DFT-r2SCAN gives Y6Ag5Sn (Immm) an electrons per atom (filled shells, Sn 5p) of 3.3 and a band centre from the Fermi level (filled shells, Sn 5p) of -2.39 eV.

r2SCAN+SOC gives 2H-LiTaS2 (P63/mmc) a valence spin splitting of 0.00 meV, a valence spin splitting coefficient α of 0.00 eV Å, a conduction spin splitting of 0.00 meV and a conduction spin splitting coefficient α of 0.00 eV Å.